HSEsol run on monoclinic Al₃₁Si₁₆BiTe₁₆ [P2, no. 3] finished: net spin moment = 0.00 μB per atom
r2SCAN+rVV10 run on L12 zirconium trialuminide [Pm3̄m, no. 221] finished: net spin moment = 0.00 μB per atom
r2SCAN run on monoclinic Sc₂GaTe [C2/m, no. 12] finished: net spin moment = 0.00 μB per atom
r2SCANh run on Be8Sn8BiAs12P3 [C2] finished: net spin moment = 0.00 μB per atom
r2SCAN run on MnRu16Si15 [Fm-3m] (remark: the magnetic order is undecided) finished: net spin moment = 0.14 μB per atom
r2SCANh run on FeSi-type RuSi [P213] finished: net spin moment = 0.00 μB per atom
r2SCAN run on ScTi3N [Pm-3m] finished: net spin moment = 0.00 μB per atom
r2SCAN+rVV10 run on YAg3P2S8 [C2/c] finished: net spin moment = 0.00 μB per atom
r2SCAN+rVV10 run on orthorhombic TiMoB₂ [Amm2, no. 38] finished: net spin moment = 0.00 μB per atom
r2SCAN run on CsCl-type ScCd finished: net spin moment = 0.00 μB per atom
r2SCAN run on trigonal HfTaFe₄ [P3̄m1, no. 164] finished: net spin moment = 1.32 μB per atom
r2SCAN run on orthorhombic TbPdSn [Pnma, no. 62] (remark: 4f moments left out) finished: net spin moment = 0.00 μB per atom